Calculated properties

| formula | case | theory | remark | result |
|---|---|---|---|---|
| R3m InGaZnO4 with 25% of the In atoms replaced by Zr (3.1×10²¹ cm⁻³) | layered Ga/Zn ordering, periodically repeated neutral impurities, r2SCAN lattice of the pure host crystal, spin-orbit coupling not included | HSE06 on r2SCAN geometries | not checked against measurements | doping-induced valence band edge shift (aligned at the host cores) -0.024 eV; unfolded weight at the valence band edge Ev 98 %; VBM weight on Zr 0.1 %; ΔE_CBM (doped minus undoped, host cores aligned) -0.092 eV; retained spectral weight at the conduction band minimum (CBM) 94 %; Zr-projected weight of the conduction-band edge 1.7 % |
| sinoite (Si2N2O) | C–vacancy complex (C(N)–Vac(O)), charge 0, spin 1/2, about C1 symmetry, nucleus: O with 2 Si at 1.63 Å, 2.89 Å from the atom with the most spin | PBEsol on HSE06 geometries | - | ¹⁷O isotropic hyperfine coupling constant -4.94 MHz; anisotropic ¹⁷O hyperfine coupling constant b (A∥ = a + 2b) -3.01 MHz; ¹⁷O quadrupole coupling constant -5.15 MHz; net unpaired spin inside the atomic Voronoi polyhedron 0.019 electrons |
| single gas-phase pair of neutral Zn and W atoms | lowest-lying electronic state obtained | scalar-relativistic r2SCAN | - | energy gap between the two lowest electronic configurations found at 1.1 Å 0.06 eV; energy gap between the two lowest electronic configurations found at 1.2 Å 0.12 eV; energy gap between the two lowest electronic configurations found at 1.3 Å 0.02 eV; energy gap between the two lowest electronic configurations found at 1.4 Å 0.24 eV; energy gap between the two lowest electronic configurations found at 1.5 Å 0.51 eV; energy gap between the two lowest electronic configurations found at 1.6 Å 0.28 eV |
| gas-phase dissociative ionization e⁻ + AsCl2(OtBu) → AsCl2 + OtBu⁺ (rearranged) + 2 e⁻ | - | PBE0-D3(BJ)//ωB97X-D3(BJ) | not checked against measurements | thermochemical threshold Eth(0 K) 8.89 eV |
| gas-phase reaction MgCp(NHMe) → MgCp + NHMe | - | r2SCAN-D4//PBE0-D3(BJ) | not checked against measurements | enthalpy of bond dissociation at 298 K 281.3 kJ/mol |
| amorphous InGaZnO4 of low density (5.53 g/cm³) | O atom (bonded to 4 In; 3.05 Å from the defect) at an O vacancy holding one H (charge -1; as H on metal; the missing O was bonded to 2 In, 1 Ga and 1 Zn; nearest metals Zn at 1.9 Å, Ga at 2.0 Å, In at 2.6 Å, In at 2.8 Å and Ga at 3.2 Å) | LAK on r2SCAN geometries | such values missed their lab check; a learned potential made the glass; metals trap two of the electrons, and in HSE06 such forms are almost never as stable as charge +1 | ¹⁷O quadrupole coupling constant (C_Q) 1.83 MHz |
| amorphous In2O3 (a-In2O3) | O atom (bonded to 3 In; 3.94 Å from the defect) at interstitial H (charge -1; as H on metal; nearest metals In at 1.9 Å, In at 2.0 Å, In at 2.9 Å, In at 3.1 Å and In at 3.1 Å) | LAK on r2SCAN geometries | such values missed their lab check; a learned potential made the glass; usually not the lowest form at this charge | ¹⁷O quadrupole coupling constant (C_Q) 4.83 MHz |
| SiH3F* -> SiH2F* + H* on IrSi(011) with Si termination, in the b < a < c setting | - | rev-vdW-DF2 | not checked against measurements | reaction energy with each species adsorbed separately -1.63 eV |